| formula | symmetry | system | theory | result |
|---|---|---|---|---|
| monoclinic HgCd2BeTe4 | #6 | +0.75% (010) biaxial strain | AM05 | directional harmonic mean hole mass ⟨1/mh*⟩⁻¹ 0.150 mₑ |
| FeNi3B4 | Pm | +3.6% shear strain between [010] and [001] | DFT (PBEsol) | average nearest-neighbor distance ⟨dNN⟩ 1.931 angstrom; shortest B–neighbor distance in the first coordination shell 1.773 angstrom; longest B–neighbour distance in the first coordination sphere 1.821 angstrom |